Calculated properties

Compound, Space group, Functional, Result
tetragonal Ta2WB2, #127, r2SCAN, ωp 3.20 eV; root-mean-square Fermi velocity 5.07 ×10⁵ m/s; ρ0λ product 25.7 ×10⁻¹⁶ Ω m²; minimum plasma energy ħω_p 2.94 eV; maximum Drude plasma frequency 3.67 eV; resistivity–mean free path product along the best axis 18.7 ×10⁻¹⁶ Ω m²
orthorhombic Ba2Rh2Cu, #71, r2SCAN, ωp 3.17 eV; root-mean-square Fermi velocity 3.66 ×10⁵ m/s; ρ0λ product 20.1 ×10⁻¹⁶ Ω m²; minimum plasma energy ħω_p 1.85 eV; maximum Drude plasma frequency 3.75 eV; resistivity–mean free path product along the best axis 13.5 ×10⁻¹⁶ Ω m²
VCo4Zn3, I4/mmm, r2SCAN, ωp 2.40 eV; root-mean-square Fermi velocity 2.49 ×10⁵ m/s; ρ0λ product 23.2 ×10⁻¹⁶ Ω m²; minimum plasma energy ħω_p 1.56 eV; maximum Drude plasma frequency 2.73 eV; resistivity–mean free path product along the best axis 19.2 ×10⁻¹⁶ Ω m²
tetragonal V5MnRu2, #139, r2SCAN, ωp 4.27 eV; root-mean-square Fermi velocity 3.93 ×10⁵ m/s; ρ0λ product 12.1 ×10⁻¹⁶ Ω m²; minimum plasma energy ħω_p 3.93 eV; maximum Drude plasma frequency 4.43 eV; resistivity–mean free path product along the best axis 11.5 ×10⁻¹⁶ Ω m²
orthorhombic Rh2Te, #62, r2SCAN, ωp 1.96 eV; root-mean-square Fermi velocity 3.07 ×10⁵ m/s; ρ0λ product 42.2 ×10⁻¹⁶ Ω m²; minimum plasma energy ħω_p 1.59 eV; maximum Drude plasma frequency 2.25 eV; resistivity–mean free path product along the best axis 29.7 ×10⁻¹⁶ Ω m²
orthorhombic La3RuPt, #62, r2SCAN, ωp 2.55 eV; root-mean-square Fermi velocity 3.13 ×10⁵ m/s; ρ0λ product 25.3 ×10⁻¹⁶ Ω m²; minimum plasma energy ħω_p 2.15 eV; maximum Drude plasma frequency 3.08 eV; resistivity–mean free path product along the best axis 17.9 ×10⁻¹⁶ Ω m²
hexagonal Hf6TiSb2, #189, r2SCAN, ωp 1.08 eV; root-mean-square Fermi velocity 2.00 ×10⁵ m/s; ρ0λ product 102 ×10⁻¹⁶ Ω m²; minimum plasma energy ħω_p 0.98 eV; maximum Drude plasma frequency 1.24 eV; resistivity–mean free path product along the best axis 79.0 ×10⁻¹⁶ Ω m²
orthorhombic ScNiZn, #62, r2SCAN, ωp 3.91 eV; root-mean-square Fermi velocity 4.20 ×10⁵ m/s; ρ0λ product 14.4 ×10⁻¹⁶ Ω m²; minimum plasma energy ħω_p 2.69 eV; maximum Drude plasma frequency 4.88 eV; resistivity–mean free path product along the best axis 9.09 ×10⁻¹⁶ Ω m²
Ta3Ga, I-4, r2SCAN, ωp 1.70 eV; root-mean-square Fermi velocity 1.64 ×10⁵ m/s; ρ0λ product 29.7 ×10⁻¹⁶ Ω m²; minimum plasma energy ħω_p 1.64 eV; maximum Drude plasma frequency 1.82 eV; resistivity–mean free path product along the best axis 27.2 ×10⁻¹⁶ Ω m²
cubic Mg6AlS8, #225, r2SCAN, ωp 1.91 eV; root-mean-square Fermi velocity 2.17 ×10⁵ m/s; ρ0λ product 31.4 ×10⁻¹⁶ Ω m²
tetragonal Ti4Pd5Cu, #123, r2SCAN, ωp 3.45 eV; root-mean-square Fermi velocity 3.52 ×10⁵ m/s; ρ0λ product 15.2 ×10⁻¹⁶ Ω m²; minimum plasma energy ħω_p 2.21 eV; maximum Drude plasma frequency 3.92 eV; resistivity–mean free path product along the best axis 11.7 ×10⁻¹⁶ Ω m²
hexagonal YRuP, #189, r2SCAN, ωp 3.97 eV; root-mean-square Fermi velocity 6.15 ×10⁵ m/s; ρ0λ product 19.8 ×10⁻¹⁶ Ω m²; minimum plasma energy ħω_p 1.25 eV; maximum Drude plasma frequency 6.64 eV; resistivity–mean free path product along the best axis 7.29 ×10⁻¹⁶ Ω m²